## LaInS3 (Pnma)
DFT (LDA) results
heat of formation: -1.51 eV atom⁻¹

## CuAgSn (P4/nmm)
DFT-HSE06 results
remark: doubtful: it includes the strain energy of another functional's geometry
heat of formation: 0.14 eV atom⁻¹

## Ca2As3PN8 (P1)
DFT (LDA) results
remark: doubtful: it includes the strain energy of another functional's geometry
heat of formation: -0.44 eV atom⁻¹

## SrSnF6 (Fm-3m)
PET-MAD-S 1.6 (machine-learned potential) results
heat of formation: -3.33 eV atom⁻¹

## AgIn3 (P4/mmm)
DFT-r2SCAN results
heat of formation: 0.01 eV atom⁻¹

## ordered Ba0.5Sr0.5PtAs (P-3m1)
DFT-HSE06 results
heat of formation: -1.13 eV atom⁻¹

## LaYAgCu (P4mm)
TPSS results
remark: doubtful: it includes the strain energy of another functional's geometry
heat of formation: -0.19 eV atom⁻¹

## Mg2LuAg (F-43m)
DFT-r2SCAN results
heat of formation: -0.14 eV atom⁻¹

## Lu2Sc4Bi3Te3 (C2/m)
DFT-r2SCAN results
heat of formation: -1.09 eV atom⁻¹

## V2MoMn (F-43m)
RPA@r2SCAN results
heat of formation: -0.12 eV atom⁻¹

## Hf2Ni2Sn (Cmmm)
PET-OMat-S (machine-learned potential) results
heat of formation: -0.55 eV atom⁻¹

## MoPtZn (P4mm)
PET-OMAD-S (machine-learned potential) results
heat of formation: -0.22 eV atom⁻¹

## Sc3In2GaN6 (P3m1)
PET-MAD-S 1.6+D3(BJ) (machine-learned potential) results
heat of formation: -1.13 eV atom⁻¹

## ordered WGe0.5Si1.5 (Amm2)
DFT-PBEsol results
heat of formation: -0.33 eV atom⁻¹

## Sc3Tl2InTe6 (C2/m)
DFT-HSE06 results
heat of formation: -1.07 eV atom⁻¹

## KHfF5 (Immm)
DFT (LDA) results
heat of formation: -3.82 eV atom⁻¹

## W3Nb (Pmm2)
DFT-r2SCAN results
heat of formation: 0.14 eV atom⁻¹

## Cu2CdGeSe3Te (Cm)
DFT-r2SCAN results
heat of formation: -0.36 eV atom⁻¹

## BeGeAs2 (I-42d)
PET-OMat-S (machine-learned potential) results
heat of formation: -0.18 eV atom⁻¹

## ZrNiCuZn (F-43m)
PET-OMat-S (machine-learned potential) results
heat of formation: -0.30 eV atom⁻¹

## ZrTi2S3Se3 (P3m1)
r2SCAN+D3(BJ) results
heat of formation: -1.53 eV atom⁻¹

## InGa2P2Sb (Imm2)
DFT-r2SCAN results
heat of formation: -0.31 eV atom⁻¹

## Sr2AuSb (P4/mmm)
TPSS results
heat of formation: -0.85 eV atom⁻¹

## Li3AgTe (P63/m)
DFT-HSE06 results
heat of formation: -0.52 eV atom⁻¹